Formula  Symmetry  Theory  Result  measured
monoclinic Co1 Fe3 Ga1  Cm  DFT (r2SCAN)  μ0M 1.86 T; spin polarization P at the Fermi energy -26 %  -
triclinic F6 Mn1 Yb1  P-1  r2SCAN+U  μ0M 0.29 T  -
Ca3Ni7Ag2  R-3m  DFT (r2SCAN)  μ0M 0.12 T; spin polarization P at the Fermi energy -31 %  -
MoPt12Ga3  P4/mmm  DFT (r2SCAN)  μ0M 0.035 T; spin polarization P at the Fermi energy 6 %  -
Ca6ZnAl2  Immm  DFT (r2SCAN)  μ0M 0.005 T; spin polarization P at the Fermi energy 33 %  -
monoclinic Cl2 F8 Li1  C2/c  r2SCAN+rVV10  μ0M 0.081 T; spin polarization P at the Fermi energy -100 %  -
YCoZn  C2/m  DFT (r2SCAN)  μ0M 0.19 T; spin polarization P at the Fermi energy 4 %  -
triclinic K1 Np6 O18  P1  r2SCAN+U  μ0M 0.026 T  -
triclinic I8 N1 W2  P-1  r2SCAN+U+rVV10  μ0M 0.031 T; spin polarization P at the Fermi energy 91 %  -
trigonal F6 Sr1 V1 Zn1  P312  r2SCAN+U  μ0M 0.27 T  -
VMn2Zn  P4/mmm  DFT (r2SCAN)  μ0M 0.79 T; spin polarization P at the Fermi energy -28 %  -
cubic Ta1 Ti1 V4  F-43m  DFT (r2SCAN)  μ0M 0.19 T; spin polarization P at the Fermi energy -37 %  -
LiTlOs2O8  C2/m  DFT (r2SCAN)  μ0M 0.12 T; spin polarization P at the Fermi energy 100 %  -
LaMgBi2  P4/nmm  r2SCAN+rVV10  μ0M 0.043 T; spin polarization P at the Fermi energy 39 %  -
cubic Fe4 Ti1 Y1  F-43m  DFT (r2SCAN)  μ0M 0.89 T; spin polarization P at the Fermi energy -30 %  -
tetragonal Co1 Ga2 Ni1  P4/mmm  DFT (r2SCAN)  μ0M 0.21 T; spin polarization P at the Fermi energy 7 %  -
LaYSn  I4/mmm  DFT (r2SCAN)  μ0M 0.13 T; spin polarization P at the Fermi energy 56 %  -
monoclinic Cr2 Li3 Pa1 Se6  C2/m  DFT (r2SCAN)  μ0M 0.38 T; spin polarization P at the Fermi energy 100 %  -
tetragonal Co1 Ni2 Ti3  P4/mmm  DFT (r2SCAN)  μ0M 0.017 T; spin polarization P at the Fermi energy -20 %  -
monoclinic Ca2 Cs2 Np1 O6  C2/m  r2SCAN+U  μ0M 0.054 T  -
Ba2LaZrO6  C2/m  DFT (r2SCAN)  μ0M 0.069 T; spin polarization P at the Fermi energy -100 %  -
tetragonal Bi1 Co1 Mg30 O32  P4/mmm  r2SCAN+U  μ0M 0.038 T  -
monoclinic ordered Rb0.5K0.5O2  C2/m  DFT (r2SCAN)  μ0M 0.21 T  -
KNb8O14  Pbam  DFT (r2SCAN)  μ0M 0.041 T; spin polarization P at the Fermi energy -68 %  -
rhombohedral Cs1 F6 K2 Pu1  R3  DFT (r2SCAN)  μ0M 0.26 T  -
tetragonal O1 Pd1 Pu1 Te2  P4/nmm  DFT (r2SCAN)  μ0M 0.47 T; spin polarization P at the Fermi energy 77 %  -
tetragonal Ir1 Mo1 V2  P4/mmm  DFT (r2SCAN)  μ0M 0.17 T; spin polarization P at the Fermi energy 68 %  -
triclinic Cl6 Li1 Na2 Ti1  P1  r2SCAN+U  μ0M 0.052 T  -
D03-ordered Fe3Co  -  DFT (r2SCAN)  μ0M 2.48 T; spin polarization P at the Fermi energy -21 %  Fe3Co (phase not stated): saturation magnetisation 2.504 T (298 K)
Ca2LaMg2  Cmcm  DFT (r2SCAN)  μ0M 0.018 T; spin polarization P at the Fermi energy 14 %  -
cubic Cr2 Mn1 S2 Se2  F-43m  DFT (r2SCAN)  μ0M 0.50 T  Cr2 Mn1 S2 Se2 (spinel, Fd-3m): saturation moment per atom 0.369 μB (1.5 K, extrapolated to zero field, magnetization)
monoclinic Br4 I3 S1 V3  Cm  r2SCAN+U+rVV10  μ0M 0.22 T  -